Calculated properties

compound  space group  system  functional  remark  result
Mo2Ir3B5  Imm2, No. 44  (031) face, outermost layer a half layer of B, subsurface Ir  r2SCAN  -  work function 5.3 eV
Zr(PO4)F  C2/c, No. 15  fluorine vacancy defect (VF)  DD-RSH-CAM  further charges may be stable  transition level above valence band (+1/0) 6.14 eV; transition level below conduction band (+1/0) 2.54 eV; transition level above valence band (0/-1) 6.68 eV; transition level below conduction band (0/-1) 2.00 eV
BaGa2O4  Cmc21  (130) surface, ending in O (out of GaO) over Ga (out of GaO) and Ba, from the bulk band edges  r2SCAN  -  electron affinity 2.5 eV
aragonite-type strontium carbonate  -  chlorine substituting for oxygen (ClO), Wyckoff position 4c at (0.1, 0.25, 0.59), growth conditions giving the defect its lowest formation energy  r²SCAN with HSE06 band edges  -  formation energy with Fermi level in mid gap 2.96 eV